First-principles data

Q: What does r²SCAN+rVV10 give for Mn2FePd9 (space group P-3m1, #164)?
A: The density of states within about 0.4 eV of the Fermi level is 0.673 states/eV per atom, the spin polarisation near the Fermi level is -26.53 % and the largest spin moment on one atom is 4.216 μB.